Simulation summary

Q: What does WC give for SSeW (P3m1) (keeping the GeSSe lattice)?
A: The density of states within about 0.2 eV of the Fermi energy is 0.397 states/eV per atom and the Fermi velocity averaged over the Fermi surface is 2.694 10⁵ m/s.

Q: What does GGA-PBEsol give for B1 TeZn?
A: The density of states within about 0.2 eV of the Fermi energy is 0.493 states/eV per atom and the Fermi velocity averaged over the Fermi surface is 6.736 10⁵ m/s.